DFT results

With DFT-r2SCAN, we obtain for UMo$_{13}$P$_9$ (No. 187) a ρ of 8.70 g cm⁻³, an energy relative to competing phases of 11 meV atom⁻¹, a cohesion energy of 5.34 eV atom⁻¹ and a N(E$_F$) of 0.45 per eV per atom.